Relaxed structures from a DFT study of Se on N's site at the threading screw (c-type) dislocation in GaN (P63mc)

They can include metastable forms and reference structures, such as a clean host or a free molecule. Learned potentials proposed many of the starting structures, and made any amorphous part.

The defect in the dipole's cell (Ga336N335Se, charge +1), relaxed in r2SCAN:
672
Lattice="17.5781 -19.2567 2.5678 20.6375 19.2567 -2.5087 0 0 10.3674" pbc="T T T"
N 15.382 13.296 -1.402
N 16.968 10.531 -1.345
N 23.316 10.562 -1.302
N 24.897 13.331 -1.291
N 20.142 10.549 -1.245
N 18.551 13.307 -1.193
N 21.725 13.322 -1.161
N 23.295 16.093 -0.99
Ga 13.75 8.69 -0.925
Ga 26.518 8.738 -0.88
N 20.121 16.081 -0.946
Ga 15.346 11.443 -0.809
Ga 15.343 5.945 -0.663
Ga 24.919 5.989 -0.668
Ga 16.941 8.697 -0.689
Ga 23.329 8.728 -0.664
Ga 24.925 11.481 -0.729
Ga 20.135 8.714 -0.599
Ga 18.538 11.451 -0.622
Ga 21.733 11.468 -0.597
Ga 16.939 14.193 -0.577
Ga 18.539 5.961 -0.511
Ga 21.729 5.979 -0.51
Ga 20.132 14.207 -0.46
Ga 23.324 14.222 -0.508
N 4.251 3.241 -0.251
Ga 16.95 3.212 -0.329
Ga 20.137 3.226 -0.277
Ga 23.316 3.249 -0.339
Ga 18.527 16.951 -0.238
Ga 21.711 16.963 -0.222
Ga 12.196 0.463 0.017
Ga 15.38 0.468 -0.01
Ga 18.558 0.471 0.004
Ga 21.716 0.484 0.016
Ga 24.83 0.523 0.005
N 32.838 3.292 0.034
N 7.496 3.229 0.055
N 9.264 0.389 0.233
Ga 2.639 2.289 0.234
Ga 23.371 -2.267 0.379
Ga 5.831 2.286 0.352
Ga 34.467 2.277 0.412
N 28.246 -3.176 0.463
Ga 13.824 -2.28 0.48
N 9.053 5.946 0.497
N 31.232 5.995 0.5
Ga 26.546 -2.251 0.604
N 29.533 3.319 0.703
N 10.62 8.697 0.687
N 29.653 8.747 0.747
Ga 24.971 -5.028 0.776
N 8.947 -3.141 0.775
N 10.74 3.211 0.803
N 7.43 -5.92 0.921
Ga 12.243 -5.016 0.909
Ga 10.634 -2.239 0.937
Ga 9.052 2.384 0.868
Ga 31.276 2.663 0.905
Ga 7.395 5.029 0.869
Ga 32.912 5.111 0.874
N 28.029 6.013 0.942
N 12.222 5.94 0.965
N 13.793 8.69 1.03
Ga 10.651 -7.76 1.146
Ga 26.564 -7.796 1.072
N 31.371 -3.163 1.131
Ga 8.985 7.773 1.143
N 26.473 8.752 1.074
N 15.392 11.432 1.143
Ga 28.146 -5.017 1.172
N 24.895 11.505 1.225
N 5.815 -3.162 1.315
N 15.371 5.917 1.293
N 24.896 5.961 1.287
N 16.964 8.682 1.265
N 23.311 8.724 1.29
N 18.555 11.457 1.33
Ga 29.738 -7.802 1.434
Ga 9.063 -4.978 1.364
N 13.799 3.135 1.433
N 26.487 3.183 1.35
Ga 10.583 5.02 1.385
Ga 29.672 5.132 1.354
N 18.55 5.931 1.443
N 21.727 5.949 1.444
N 20.138 8.704 1.354
N 21.725 11.48 1.356
N 16.98 14.213 1.375
N 23.308 14.255 1.446
Ga 7.477 -7.762 1.503
N 34.525 -3.177 1.512
Ga 29.734 -2.206 1.538
Ga 12.163 7.78 1.529
N 20.139 14.234 1.492
N 16.97 3.164 1.627
N 23.326 3.187 1.618
Ga 28.1 7.844 1.56
Ga 13.757 10.525 1.636
Ga 31.325 -5.047 1.662
N 7.163 -0.37 1.661
N 28.26 0.374 1.687
N 20.149 3.18 1.679
Ga 26.518 10.584 1.722
N 18.551 16.991 1.715
N 21.715 17.002 1.732
Ga 5.877 -5.027 1.786
N 4.168 -0.39 1.806
Ga 26.516 5.069 1.83
Ga 15.347 7.776 1.833
Ga 15.372 13.241 1.829
Ga 7.399 -2.25 1.887
N 1.033 -0.411 1.857
N 32.94 -0.391 1.916
N 36.09 -0.412 1.928
N 15.411 0.395 1.945
Ga 28.11 2.311 1.863
Ga 13.75 5.024 1.863
Ga 24.925 7.819 1.854
Ga 16.952 10.518 1.886
Ga 23.333 10.563 1.928
Ga 24.929 13.325 1.938
N 12.249 0.289 1.972
N 18.583 0.419 1.959
N 21.764 0.427 1.972
N 24.953 0.424 1.964
Ga 12.229 2.218 2.05
Ga 18.544 7.787 1.994
Ga 21.736 7.805 2.002
Ga 20.142 10.542 1.985
Ga 18.55 13.275 2.036
N 29.523 -0.291 2.082
Ga 16.948 5.039 2.094
Ga 23.33 5.064 2.089
Ga 21.737 13.3 2.068
Ga 4.253 -2.278 2.188
Ga 32.909 -2.321 2.17
N 2.622 2.352 2.19
Ga 20.141 5.051 2.162
Ga 23.326 16.058 2.238
N 15.399 -16.025 2.323
N 18.614 -16.019 2.255
N 17.015 -2.335 2.276
N 20.206 -2.325 2.259
N 23.409 -2.322 2.338
Ga 8.806 0.344 2.308
Ga 15.378 2.287 2.314
Ga 24.926 2.323 2.294
N 5.806 2.38 2.301
Ga 20.136 16.036 2.281
N 13.836 -2.359 2.432
Ga 18.558 2.3 2.395
Ga 21.743 2.311 2.398
N 34.449 2.347 2.368
N 17.008 -13.284 2.509
N 20.215 -13.283 2.511
N 18.614 -5.068 2.482
N 21.811 -5.064 2.529
N 18.612 -10.546 2.607
N 17.015 -7.806 2.63
N 20.214 -7.806 2.614
N 15.42 -5.076 2.583
N 26.642 -2.347 2.58
Ga 2.611 0.463 2.592
Ga 5.721 0.475 2.584
N 13.819 -13.253 2.663
N 23.426 -13.291 2.688
N 15.414 -10.536 2.688
N 21.817 -10.547 2.681
N 23.413 -7.804 2.749
N 25.007 -5.055 2.731
Ga 17 -0.452 2.698
Ga 20.172 -0.445 2.702
Ga 23.35 -0.434 2.734
Ga 26.54 -0.439 2.736
Ga 34.525 0.445 2.72
Ga 37.676 0.453 2.677
Ga 31.388 0.559 2.689
Ga 17.027 -16.97 2.811
N 13.815 -7.807 2.798
Ga 13.843 -0.458 2.75
N 8.966 2.27 2.824
N 31.243 2.466 2.779
N 7.423 5.058 2.822
N 32.859 5.105 2.827
N 25.016 -10.557 2.91
N 12.205 -10.522 2.92
N 12.232 -5.086 2.861
N 10.678 -2.419 2.897
N 26.6 -7.809 3.026
Ga 18.612 -3.2 2.976
Ga 21.796 -3.192 3.01
Ga 4.207 3.213 2.976
Ga 15.431 -14.216 3.138
Ga 18.615 -14.217 3.064
Ga 21.796 -14.22 3.146
N 10.61 -7.761 3.103
N 28.199 -5.076 3.128
Ga 15.442 -3.206 3.065
Ga 10.717 -0.532 3.105
N 9.031 7.762 3.101
Ga 17.022 -11.463 3.241
Ga 20.204 -11.464 3.239
Ga 17.028 -5.955 3.203
Ga 20.206 -5.952 3.179
Ga 24.99 -3.175 3.18
Ga 15.437 -8.705 3.345
Ga 18.615 -8.709 3.256
Ga 21.796 -8.709 3.319
Ga 23.385 -5.948 3.304
N 9.01 -4.985 3.325
Ga 7.38 3.178 3.268
Ga 32.931 3.241 3.288
N 10.628 4.968 3.347
N 29.627 5.076 3.305
Ga 23.384 -11.472 3.399
Ga 13.844 -11.435 3.398
N 29.785 -7.809 3.39
Ga 13.854 -5.965 3.385
Ga 12.302 -3.235 3.364
Ga 24.971 -8.72 3.53
N 7.431 -7.745 3.46
N 29.928 -2.488 3.486
N 12.205 7.747 3.487
N 28.064 7.817 3.516
Ga 12.242 -8.686 3.576
Ga 26.55 -5.965 3.591
N 31.418 -5.102 3.61
N 13.793 10.519 3.592
Ga 10.654 -11.431 3.697
Ga 10.656 -5.922 3.729
N 5.843 -4.975 3.744
Ga 28.181 -3.25 3.681
Ga 8.98 5.92 3.721
Ga 31.296 5.973 3.727
N 26.486 10.576 3.677
N 7.428 -2.168 3.846
N 27.956 2.27 3.807
N 13.797 4.983 3.82
N 26.464 5.051 3.786
N 15.379 7.758 3.788
N 24.897 7.808 3.809
N 16.97 10.527 3.839
N 15.384 13.286 3.782
Ga 9.063 -8.676 3.909
Ga 28.148 -8.724 3.859
Ga 29.603 3.26 3.917
N 18.555 7.776 3.946
Ga 10.572 8.689 3.915
N 20.143 10.547 3.938
N 23.315 10.564 3.882
N 24.896 13.333 3.893
Ga 29.749 -5.983 4.016
Ga 9.08 -3.158 3.98
N 12.242 2.175 3.994
Ga 10.565 3.134 3.995
N 16.968 5.01 4.048
N 23.306 5.041 4.042
N 21.727 7.794 3.955
Ga 29.702 8.738 3.976
N 18.554 13.302 3.989
N 21.725 13.322 4.023
Ga 7.478 -5.92 4.149
N 32.997 -2.292 4.103
N 4.255 -2.231 4.144
Ga 29.716 -0.697 4.113
N 20.14 5.026 4.115
N 24.872 2.289 4.245
Ga 12.154 5.925 4.193
Ga 28.095 6.002 4.183
N 20.12 16.08 4.238
N 23.294 16.094 4.194
N 15.383 2.246 4.267
N 18.558 2.265 4.349
Ga 13.75 8.688 4.259
Ga 26.514 8.744 4.306
Ga 31.401 -3.332 4.373
N 21.726 2.276 4.351
Ga 15.348 11.436 4.375
Ga 5.898 -3.171 4.541
N 2.647 0.502 4.544
N 5.849 0.537 4.516
Ga 15.343 5.944 4.52
Ga 24.915 5.995 4.516
Ga 16.942 8.694 4.495
Ga 23.327 8.73 4.52
Ga 24.923 11.483 4.455
N 31.318 0.395 4.645
N 37.678 0.491 4.63
Ga 26.494 3.266 4.584
Ga 20.135 8.713 4.585
Ga 18.54 11.448 4.56
Ga 21.732 11.468 4.587
Ga 16.942 14.185 4.602
Ga 34.539 -3.251 4.743
N 13.775 -0.507 4.706
N 16.974 -0.49 4.652
N 20.152 -0.483 4.655
N 23.303 -0.48 4.685
N 26.38 -0.485 4.692
N 34.509 0.484 4.666
Ga 13.742 3.197 4.656
Ga 18.539 5.96 4.673
Ga 21.729 5.979 4.674
Ga 20.132 14.206 4.722
Ga 23.323 14.223 4.675
N 17.011 -16.916 4.768
Ga 23.315 3.248 4.846
N 18.598 -3.226 4.93
Ga 7.508 -0.401 4.9
Ga 27.983 0.518 4.878
N 4.25 3.24 4.933
Ga 16.95 3.211 4.855
Ga 20.138 3.225 4.907
Ga 18.526 16.946 4.946
N 18.606 -14.173 5.018
N 15.392 -3.229 5.021
N 21.8 -3.224 4.967
Ga 4.262 -0.448 5.04
Ga 21.71 16.963 4.961
N 15.408 -14.175 5.093
N 21.802 -14.167 5.099
N 20.21 -5.964 5.133
N 25.007 -3.224 5.141
Ga 1.066 -0.463 5.086
Ga 32.912 -0.527 5.053
N 10.464 -0.404 5.085
N 17.008 -11.438 5.195
N 20.209 -11.438 5.192
N 18.61 -8.701 5.209
N 17.005 -5.963 5.157
Ga 36.101 -0.483 5.159
Ga 12.196 0.463 5.201
Ga 15.381 0.468 5.173
Ga 18.561 0.471 5.187
Ga 21.726 0.484 5.199
Ga 24.864 0.515 5.174
N 7.496 3.228 5.239
N 32.855 3.244 5.223
N 15.407 -8.696 5.299
N 21.813 -8.707 5.273
N 13.796 -5.956 5.341
N 23.414 -5.969 5.26
N 12.166 -3.201 5.327
N 23.409 -11.453 5.352
N 13.81 -11.426 5.352
N 9.263 0.389 5.417
Ga 2.638 2.288 5.418
Ga 15.435 -16.051 5.546
Ga 18.611 -16.047 5.484
N 12.2 -8.69 5.532
N 25.01 -8.728 5.486
N 26.605 -5.979 5.549
Ga 17.005 -2.282 5.505
Ga 20.189 -2.279 5.487
Ga 5.83 2.286 5.535
N 28.212 -3.217 5.637
Ga 23.372 -2.267 5.563
Ga 34.485 2.26 5.597
Ga 17.021 -13.295 5.739
Ga 20.199 -13.294 5.741
N 10.61 -11.445 5.653
N 10.591 -5.926 5.688
Ga 18.61 -5.032 5.712
Ga 13.824 -2.28 5.664
N 9.053 5.944 5.68
N 31.24 5.975 5.683
Ga 18.612 -10.54 5.837
N 28.197 -8.736 5.816
Ga 20.204 -7.787 5.844
Ga 15.426 -5.032 5.814
Ga 21.793 -5.032 5.758
Ga 26.545 -2.247 5.785
Ga 31.284 2.319 5.822
Ga 13.851 -13.275 5.9
Ga 23.378 -13.305 5.915
Ga 15.433 -10.532 5.921
Ga 21.794 -10.545 5.91
N 9.02 -8.687 5.865
Ga 17.022 -7.784 5.862
N 29.586 3.231 5.851
N 10.62 8.694 5.871
N 29.659 8.738 5.931
Ga 13.836 -7.78 6.029
Ga 23.387 -7.793 5.978
N 29.792 -5.968 5.974
Ga 24.971 -5.029 5.957
N 8.947 -3.14 5.959
N 10.74 3.21 5.987
Ga 24.976 -10.563 6.138
Ga 12.244 -10.526 6.149
N 7.43 -5.918 6.105
Ga 12.244 -5.015 6.093
Ga 10.634 -2.238 6.121
Ga 9.051 2.383 6.052
Ga 7.394 5.028 6.053
Ga 32.89 5.05 6.064
N 12.222 5.939 6.149
N 28.066 5.974 6.136
N 13.793 8.688 6.214
Ga 10.651 -7.757 6.331
Ga 26.559 -7.805 6.253
Ga 28.131 -5.05 6.348
N 31.393 -3.2 6.301
Ga 8.984 7.771 6.327
N 26.485 8.737 6.26
N 15.392 11.43 6.328
N 16.965 8.681 6.449
N 24.899 11.499 6.409
Ga 9.063 -4.976 6.548
N 5.814 -3.16 6.499
N 26.506 3.17 6.543
Ga 29.715 5.043 6.521
N 15.372 5.915 6.477
N 24.906 5.955 6.471
N 20.14 8.701 6.538
N 23.315 8.72 6.474
N 18.558 11.452 6.513
N 21.728 11.477 6.54
Ga 29.738 -7.808 6.617
Ga 29.699 -2.328 6.613
N 13.8 3.134 6.617
Ga 10.583 5.019 6.569
N 18.552 5.93 6.627
N 21.731 5.946 6.628
N 16.987 14.195 6.555
N 23.31 14.253 6.629
Ga 7.477 -7.759 6.687
N 34.532 -3.191 6.699
Ga 12.163 7.778 6.713
Ga 28.114 7.818 6.741
N 20.142 14.231 6.676
N 7.162 -0.369 6.845
N 28.208 0.363 6.838
N 16.971 3.164 6.811
N 23.331 3.184 6.803
Ga 13.758 10.522 6.821
Ga 31.329 -5.065 6.856
N 20.151 3.179 6.863
Ga 26.523 10.574 6.904
N 18.556 16.986 6.902
N 21.719 17.001 6.915
Ga 5.877 -5.025 6.97
N 1.025 -0.411 7.04
N 4.165 -0.389 6.989
N 32.878 -0.418 7.031
Ga 28.139 2.294 7.036
Ga 13.751 5.023 7.046
Ga 26.529 5.059 7.012
Ga 15.347 7.774 7.017
Ga 24.931 7.813 7.038
Ga 15.37 13.24 7.014
Ga 7.398 -2.249 7.071
N 29.48 -0.353 7.111
N 36.066 -0.419 7.116
N 15.411 0.394 7.129
N 18.583 0.419 7.143
N 24.959 0.413 7.139
Ga 16.953 10.517 7.07
Ga 23.336 10.56 7.112
Ga 24.932 13.321 7.121
N 12.249 0.289 7.156
N 21.764 0.427 7.155
Ga 12.229 2.218 7.234
Ga 18.545 7.786 7.178
Ga 21.739 7.803 7.186
Ga 20.145 10.538 7.17
Ga 18.556 13.266 7.221
Ga 32.913 -2.333 7.312
Ga 16.948 5.038 7.277
Ga 20.143 5.05 7.346
Ga 23.335 5.061 7.273
Ga 21.74 13.298 7.252
N 18.614 -16.021 7.439
Ga 4.252 -2.278 7.372
N 20.205 -2.326 7.443
N 2.62 2.352 7.374
Ga 23.33 16.056 7.421
N 15.406 -16.026 7.503
N 17.015 -2.336 7.46
N 23.405 -2.325 7.522
Ga 8.805 0.344 7.491
Ga 15.378 2.287 7.498
Ga 24.932 2.314 7.471
N 5.805 2.381 7.484
Ga 20.142 16.031 7.466
N 13.836 -2.36 7.615
Ga 31.266 0.443 7.617
Ga 18.559 2.299 7.579
Ga 21.744 2.31 7.582
N 34.445 2.331 7.556
N 17.005 -13.286 7.693
N 20.213 -13.284 7.695
N 18.613 -5.07 7.666
N 21.808 -5.065 7.712
N 18.61 -10.547 7.791
N 17.013 -7.809 7.814
N 20.212 -7.807 7.797
N 15.419 -5.077 7.767
N 26.634 -2.352 7.769
Ga 2.607 0.463 7.774
Ga 5.719 0.476 7.767
N 31.25 2.347 7.802
N 13.803 -13.276 7.855
N 23.425 -13.294 7.872
N 15.409 -10.544 7.874
N 21.815 -10.549 7.864
N 23.411 -7.807 7.933
N 25.003 -5.062 7.913
Ga 13.843 -0.458 7.934
Ga 17 -0.453 7.881
Ga 20.171 -0.446 7.885
Ga 23.348 -0.436 7.914
Ga 26.523 -0.443 7.947
Ga 34.478 0.43 7.87
Ga 37.664 0.452 7.853
Ga 17.027 -16.973 7.994
N 13.814 -7.81 7.982
N 12.232 -5.087 8.045
N 8.965 2.27 8.008
N 7.422 5.059 8.006
N 32.847 5.066 8.016
N 25.013 -10.563 8.093
N 12.204 -10.529 8.104
N 10.678 -2.42 8.08
Ga 18.613 -14.219 8.248
N 26.593 -7.825 8.209
Ga 15.442 -3.207 8.249
Ga 18.611 -3.201 8.16
Ga 21.793 -3.194 8.195
Ga 4.205 3.213 8.16
Ga 15.428 -14.221 8.322
Ga 21.795 -14.222 8.33
N 10.611 -7.765 8.287
N 28.179 -5.128 8.305
Ga 10.717 -0.533 8.288
N 9.031 7.763 8.285
Ga 17.02 -11.466 8.426
Ga 20.203 -11.466 8.423
Ga 18.614 -8.71 8.44
Ga 17.027 -5.957 8.387
Ga 20.204 -5.953 8.363
Ga 24.98 -3.182 8.364
Ga 32.862 3.177 8.417
Ga 15.434 -8.71 8.529
Ga 21.794 -8.711 8.503
Ga 23.381 -5.951 8.488
N 9.01 -4.987 8.509
Ga 12.302 -3.236 8.547
Ga 7.379 3.179 8.452
N 10.627 4.968 8.531
N 29.641 5.026 8.484
Ga 13.836 -11.452 8.582
Ga 23.382 -11.475 8.583
N 29.787 -7.816 8.573
N 7.434 -7.749 8.644
Ga 13.854 -5.967 8.569
N 29.881 -2.609 8.553
Ga 24.965 -8.729 8.715
N 12.205 7.748 8.671
N 28.07 7.803 8.696
Ga 12.242 -8.692 8.76
Ga 26.532 -5.99 8.781
N 31.417 -5.095 8.807
N 13.792 10.523 8.776
Ga 10.655 -11.45 8.879
Ga 10.656 -5.925 8.913
N 5.845 -4.977 8.927
Ga 28.136 -3.327 8.872
Ga 8.98 5.921 8.905
Ga 31.294 5.956 8.904
N 26.489 10.57 8.859
Ga 28.148 -8.728 9.043
N 7.43 -2.169 9.03
Ga 29.355 -0.892 9.01
N 27.98 2.234 9.009
N 13.796 4.983 9.004
N 26.468 5.036 8.967
N 15.378 7.76 8.972
N 24.899 7.802 8.992
Ga 9.065 -8.683 9.092
Ga 29.626 3.215 9.113
N 18.555 7.777 9.13
N 21.728 7.794 9.138
Ga 10.572 8.691 9.098
Ga 29.75 -5.993 9.203
Ga 9.081 -3.16 9.164
N 12.242 2.176 9.178
Ga 10.565 3.135 9.179
N 16.967 5.01 9.231
N 23.307 5.041 9.225
Ga 29.703 8.732 9.158
Ga 7.48 -5.923 9.332
N 33.014 -2.316 9.272
N 4.257 -2.231 9.327
N 20.14 5.027 9.299
N 24.87 2.284 9.422
Ga 12.153 5.926 9.376
Ga 28.099 5.985 9.355
N 15.382 2.246 9.451
N 18.557 2.265 9.533
N 21.725 2.277 9.535
Ga 31.373 -3.309 9.563
Ga 5.9 -3.173 9.724
N 2.655 0.504 9.726
N 5.852 0.537 9.699
N 16.972 -0.491 9.835
N 20.146 -0.484 9.838
N 34.555 0.49 9.829
N 37.702 0.498 9.807
Ga 13.742 3.198 9.84
Ga 26.499 3.252 9.762
Ga 34.555 -3.285 9.922
N 13.774 -0.508 9.89
N 23.287 -0.482 9.865
N 26.335 -0.482 9.912
N 17.006 -16.918 9.951
N 18.597 -3.227 10.114
Ga 7.509 -0.401 10.083
Se 31.123 0.408 10.051
Ga 27.951 0.499 10.103
N 18.604 -14.175 10.201
N 15.391 -3.23 10.205
N 21.799 -3.226 10.151
Ga 4.267 -0.449 10.224
N 15.405 -14.184 10.277
N 21.801 -14.167 10.283
N 17.005 -5.965 10.341
N 20.21 -5.965 10.317
N 25.007 -3.227 10.324
Ga 33.138 -0.651 10.323
Ga 1.079 -0.463 10.27
Ga 36.148 -0.481 10.338
N 10.464 -0.404 10.269
N 17.006 -11.442 10.379
N 20.208 -11.438 10.376
N 18.609 -8.703 10.393
N 23.415 -5.969 10.444
N 23.409 -11.452 10.536
N 13.805 -11.44 10.535
N 15.405 -8.701 10.482
N 21.813 -8.707 10.456
N 13.796 -5.958 10.525
N 12.166 -3.202 10.51
Ga 15.423 -16.061 10.731
Ga 18.607 -16.049 10.667
N 12.2 -8.695 10.716
N 25.013 -8.724 10.671
N 26.613 -5.966 10.739
Ga 17.004 -2.282 10.689
Ga 20.188 -2.279 10.671
N 10.609 -11.458 10.836
Ga 17.017 -13.299 10.921
Ga 20.197 -13.295 10.924
N 10.591 -5.929 10.872
Ga 18.609 -5.034 10.896
Ga 21.793 -5.032 10.942
Ga 18.61 -10.542 11.021
N 9.021 -8.693 11.048
N 28.197 -8.733 11
Ga 17.02 -7.786 11.045
Ga 20.204 -7.788 11.028
Ga 15.426 -5.034 10.998
Ga 13.839 -13.296 11.073
Ga 23.378 -13.304 11.099
Ga 15.428 -10.539 11.102
Ga 21.794 -10.545 11.094
Ga 13.835 -7.783 11.212
Ga 23.387 -7.792 11.162
N 29.791 -5.962 11.158
Ga 24.978 -10.561 11.322
Ga 12.242 -10.534 11.33
